RhMgSi₂ (Cmcm, no. 63), neutral N in an interstitial position, 32 atoms per supercell, pure elements as reference by HSE (remark: doubtful: it includes the strain energy of another functional's geometry) => formation energy -0.2 eV